We ran DFT (r2SCAN) on the Mg_Si–Mg_Si complex in beta-silicon nitride (charge -2, C1 symmetry, local vibrational mode: the highest of 2 found about its light atoms, mostly of atoms other than the defect's Mg) (remark: the defect has a further local mode, which wasn't calculated; further local modes may be missing) and found that its ν_harm is 1252 1/cm and its harmonic wavenumber after ¹⁴N → ¹⁵N isotope substitution at an N site 1.92 Å from the defect Mg atom is 1228 1/cm.